DFT results

Crystal  Space group  System  Theory  Remark  Result
Sr3MoO6  R-3  Ag on Sr's site  the study of a defect in DD-RSH-CAM (with r2SCAN's lattice and size correction)  -  donor level below the CBM (DD-RSH-CAM) 3.24 eV; E_A − E_VBM of the defect (DD-RSH-CAM) 2.33 eV; deepest defect level from the nearest band edge (DD-RSH-CAM) 2.33 eV
ordered GaAl2O5  Pnnm  Hg_{Al} center  the study of a defect in DD-RSH-CAM (in r2SCAN's lattice)  -  donor level below the CBM (DD-RSH-CAM) 5.73 eV; E_A − E_VBM of the defect (DD-RSH-CAM) 3.40 eV; deepest defect level from the nearest band edge (DD-RSH-CAM) 3.40 eV
ordered In1.5Ga0.5O3  Ia-3  Cu_{i} center  a hydrogen-like model (on r2SCAN's band mass)  a hydrogen-like estimate  donor level below the CBM (DD-RSH-CAM) 0.02 eV
As4GeSe8  F-43m  As_{i} center  a hydrogen-like model (on r2SCAN+rVV10's band mass)  a hydrogen-like estimate  donor level below the CBM (DD-RSH-CAM) 0.00 eV
Ga2GeI8  C2/m  interstitial Ca  the study of a defect in DD-RSH-CAM (with r2SCAN+rVV10's lattice and size correction)  -  donor level below the CBM (DD-RSH-CAM) 1.36 eV; deepest defect level from the nearest band edge (DD-RSH-CAM) 1.36 eV
2H beta-GaSe  -  I_{i} center  the study of a defect in DD-RSH-CAM (with r2SCAN+rVV10's lattice and size correction)  -  donor level below the CBM (DD-RSH-CAM) 0.75 eV; deepest defect level from the nearest band edge (DD-RSH-CAM) 0.75 eV
T2-Al2C2Mg  -  B_{C} center  the study of a defect in DD-RSH-CAM (with r2SCAN+rVV10's lattice and size correction)  -  donor level below the CBM (DD-RSH-CAM) 2.40 eV; E_A − E_VBM of the defect (DD-RSH-CAM) 0.58 eV; deepest defect level from the nearest band edge (DD-RSH-CAM) 0.58 eV
ordered AlSb0.5As0.5  P-4m2  Se_{i} center  the study of a defect in DD-RSH-CAM (on r2SCAN+rVV10's structures)  -  donor level below the CBM (DD-RSH-CAM) 1.38 eV; deepest defect level from the nearest band edge (DD-RSH-CAM) 0.04 eV